Simulation summary

Calculations on sulfur incorporated on the arsenic sublattice (site 2 of 3) in ordered InAs₀.₃₇₅Sb₀.₆₂₅ in Cm (1 in 9) with optPBE-vdW (remark: doubtful: it includes the strain energy of another functional's geometry) yield a ΔE_sub of -0.53 eV. Calculations on Hg3Zn4S7 in I-4m2 with HSE yield a calculated widest DOS gap near the Fermi level EF of 1.711 eV and a calculated occupied-unoccupied gap of 1.711 eV. With r²SCAN, we obtain for gallium incorporated on the aluminum sublattice (site 1 of 2) in Al₄TaTi₃ in C2/m (1 in 16) a mean density of states in a window of roughly ±0.4 eV centred on EF of 0.676 states/eV per atom. With HISS, we obtain for HgZn3SeTe3 in Amm2 a calculated widest DOS gap near the Fermi level EF of 1.202 eV and a calculated occupied-unoccupied gap of 1.202 eV. With GGA-PBEsol, we obtain for the (11-20) surface of NiCoFe₃ in R3m (6.1 Å film) (remark: not the ground state) a specific surface energy of 2.69 J/m^2. With r²SCAN, we obtain for Zn substituting for Al (next to 2 Co and 6 Ru) in Ru2CoAl3 in Fmmm (1 in 12) a lattice parameter a of 5.858 Å, a b-axis lattice constant of 5.859 Å, a lattice parameter c of 17.72 Å, a mean dopant–neighbour distance over the 8 closest atoms of 2.558 Å and a relative change in volume per atom of 0.096 %. With r²SCAN, we obtain for the (110) surface of Sr2CaBN3 in P4/mmm (5.2 Å film) an ionization potential (IP) of 2.82 eV. Calculations on hafnium incorporated on the vanadium sublattice in WV₄Ti in F-43m (1 in 16) with GGA-PBEsol yield a mean density of states in a window of roughly ±0.4 eV centred on EF of 1.228 states/eV per atom.